Within DFT-r2SCAN, an O atom (bonded to 3 In; 2.36 Å from the defect) at interstitial H (charge -1; as a hydroxyl; nearest metals In at 2.6 Å, In at 2.6 Å, In at 2.8 Å, Zn at 3.1 Å and In at 3.2 Å) in amorphous oxide with a metal composition of In:Ga:Zn = 2:2:1 (remark: not checked against measurements; a learned potential made the glass; metals trap two of the electrons, and in HSE06 such forms are almost never as stable as charge +1; includes a lasting rearrangement of the glass; without the cell's charged background, about 0.2 eV higher per unit of positive charge; with the core hole its sign may differ) is found to have a ΔEB(O 1s, initial state) with respect to the pristine-film O average of -0.60 eV and an initial-state O 1s core-level shift (CLS) from the same atom's binding energy in the pristine structure of -0.37 eV.